Simulation summary

crystal, space group, system, functional, result, lab value
CuZnSe2, R3m, "gallium substituting for copper (Ga_Cu), 1 in every 7 substituted", GGA-PBE, lattice constant a 3.981 Å; lattice constant c 19.67 Å; mean distance from the doped site to its 4 nearest neighbours 2.477 Å; change in volume per atom 1.274 %, -
Si2CGe, R3m, -, GGA-PBE, lattice constant a 3.414 Å, -
half-Heusler TiPtGe, -, "nickel substituting for platinum (Ni_Pt), 1 in every 8 substituted", GGA-PBE, lattice constant a 5.950 Å; mean distance from the doped site to its 8 nearest neighbours 2.499 Å; change in volume per atom -1.821 %, -
InSe, Pnnm, -, GGA-PBE, lattice constant a 4.944 Å; lattice constant b 11.12 Å; lattice constant c 4.186 Å; density 5.594 g/cm³; mean distance to the nearest neighbour 2.675 Å; shortest distance between two atoms 2.675 Å, "InSe (rhombohedral, R3m): density 5.53 g/cm³"